When CsDyMgCl6 in No. 149 is calculated with r2SCAN+rVV10 (remark: 4f levels left out), the calculated direct band gap is 5.94 eV.
We ran r2SCAN on Co3Pd3Pt2 in No. 65 and found that its ⟨q_Bader⟩(Co) is 0.56 e, its ⟨q_Bader⟩(Pd) is -0.17 e and its ⟨q_Bader⟩(Pt) is -0.58 e.
We ran r2SCAN on Hf8CN4 in R-3m and found that its avg. Bader vol. (Hf) is 15.6 Å3, its avg. Bader vol. (C) is 14.6 Å3 and its avg. Bader vol. (N) is 11.9 Å3.
We ran r2SCAN+rVV10 shifted to the HSE06 gap on Cs4ErY3Se8 in No. 166 (remark: 4f levels left out) and found that its calculated absorption onset energy minus bandgap is 0.72 eV, its direct absorption onset at α = 10 μm⁻¹ is 3.44 eV, its direct absorption coefficient at 589 nm is 0.00 per μm and its ideal PCE at 0.5 μm absorber thickness (direct transitions only) is 1.6 %.
When In2Nb3S6 in R32 is calculated with r2SCAN+rVV10, the volume-normalized absorption cross section of a small nanosphere in water (400–700 nm) is 8.9 μm²/μm³ and the volume-normalized absorption cross section of a small nanosphere in water (700–1350 nm) is 2.0 μm²/μm³.
When ScPd4Sb in No. 12 is calculated with r2SCAN, the number of electrons in occupied 3d states per Sc atom is 1.7, the mean energy of the filled scandium 3d states measured from the Fermi level is -2.73 eV, the number of electrons in occupied 4d states per Pd atom is 9.4, the mean energy of the filled palladium 4d states measured from the Fermi level is -3.00 eV, the number of electrons in occupied 5s states per Sb atom is 1.5 and the mean energy of the filled antimony 5s states measured from the Fermi level is -10.37 eV.
When monoclinic TbNbO4 is calculated with r2SCAN, the elastic stiffness C11 is 234 GPa, the elastic stiffness C12 is 76.1 GPa, the elastic stiffness C13 is 154 GPa, the elastic stiffness C22 is 234 GPa, the elastic stiffness C23 is 95.8 GPa and the elastic stiffness C33 is 283 GPa.
When Ru2ZrIn in No. 123 is calculated with r2SCAN, the interband ε_2 at 0.5 eV is 34, the interband ε_2 at 0.75 eV is 18, the interband ε_2 at 1 eV is 9.7, the interband ε_2 at 1.25 eV is 12, the interband ε_2 at 1.5 eV is 12 and the interband ε_2 at 2 eV is 18.
We ran r2SCAN on BaMnRhAs2 in No. 119 and found that its electronic density of states at the Fermi level N(E_F) is 0.46 per eV per atom.
When Sr11Cd6Sb12 in No. 12 is calculated with HSE06, the calculated direct band gap is 0.80 eV, the calculated band-gap energy (incl. SOC) is 0.63 eV and the calculated direct band gap with SOC is 0.65 eV.
When K2AgAuH6 in I4/mmm is calculated with r2SCAN, the main component V_zz of the EFG tensor at K is 0.33 ×10²¹ V/m², the η of the EFG at K is 0.00, the magnitude of e²qQ/h at the K site is 0.478 MHz, the position of the highest-frequency peak in the potassium NQR spectrum is 0.239 MHz, the main component V_zz of the EFG tensor at Ag is -33.2 ×10²¹ V/m² and the η of the EFG at Ag is 0.00.
When C8H20N2O4 in No. 2 is calculated with r2SCAN+rVV10, the VB1–VB2 splitting is 0.00 eV.
When VFeCoSn in F-43m is calculated with r2SCAN, the CIELAB lightness L* is 78, the a* is 1, the CIELAB b* is -1 and the chroma in the CIE L*a*b* colour space is 2.
We ran r2SCAN on Pd2In2Sn in No. 59 and found that its main component V_zz of the EFG tensor at Sn is 7.23 ×10²¹ V/m² and its η of the EFG at Sn is 0.73.
We ran r2SCAN on BiRhIrO6 in No. 102 and found that its heat of formation is -0.93 eV atom⁻¹.
When Mn2CrGa in No. 123 is calculated with r2SCAN, the resistivity–mean free path product along the worst axis is 16.5 ×10⁻¹⁶ Ω m² and the charge-current spin polarization P_j is 54 %.
When bcc Fe in No. 229 is calculated with r2SCAN, the bare Drude plasma energy is 6.99 eV, the energy of the lowest-lying plasmon is 6.95 eV, the localised surface plasmon Q factor (−ε_1/ε_2) for 633 nm light is 0.00, the α_s (opaque sample) is 40 %, the visible transmittance T_vis at a film thickness of 10 nm is 26 % and the average interband ε₂ between 800 and 2500 nm is 9.8. In the lab, it shows a plasma energy of 3.94 eV (from infrared Drude fit, optical).
When Mg3Hf2NbN6 in No. 12 is calculated with r2SCAN, the electronic density of states at the Fermi level N(E_F) is 0.16 per eV per atom.
We ran r2SCAN+U+rVV10 on CrF5 in No. 4 and found that its electron effective mass along b is 7.8 m₀.
When Cs2Li2TiS4 in No. 132 is calculated with HSE06, the calculated bandgap is 3.39 eV.
When Pd2Ag4Au3 in No. 12 is calculated with r2SCAN, the Drude plasma energy ħΩ_p is 6.29 eV, the rms band velocity at the Fermi level is 9.51 ×10⁵ m/s, the ρ·λ is 12.8 ×10⁻¹⁶ Ω m², the lowest plasma frequency ω_p is 5.73 eV, the largest intraband plasma frequency is 6.70 eV and the resistivity × MFP along the best axis is 11.7 ×10⁻¹⁶ Ω m².
We ran r2SCAN+rVV10 on C7H4AgBrO3 in No. 14 and found that its B/G is 2.14, its v_l is 3.29 km s⁻¹, its transverse wave speed c_T is 1.76 km s⁻¹, its Debye sound velocity v_D is 1.97 km s⁻¹, its characteristic Debye temperature Θ is 261 K and its minimum lattice contribution to the thermal conductivity is 0.75 W/mK.
When TiVW in P-1 is calculated with r2SCAN, the electronic density of states at the Fermi level N(E_F) is 1.10 per eV per atom.
We ran r2SCAN on Ti2Ir2In in No. 127 and found that its elastic stiffness C11 is 265 GPa, its elastic stiffness C12 is 161 GPa, its elastic stiffness C13 is 121 GPa, its elastic stiffness C33 is 338 GPa, its elastic stiffness C44 is 55.0 GPa and its elastic stiffness C66 is 65.9 GPa.